Computed values

monoclinic Ga2O3 [#12], monoclinic β-Ga₂O₃ type, a > c > b, β = 104°, under uniaxial compressive stress along [010] by r2SCAN => d(Ga–O) of the most stretched bond at compressive strain εc = 0% 2.016 Å, d(Ga–O) of the most stretched bond at compressive strain εc = 0.8% 2.025 Å, d(Ga–O) of the most stretched bond at compressive strain εc = 2% 2.037 Å, d(Ga–O) of the most stretched bond at compressive strain εc = 4% 2.056 Å, d(Ga–O) of the most stretched bond at compressive strain εc = 6% 2.078 Å, d(Ga–O) of the most stretched bond at compressive strain εc = 8% 2.104 Å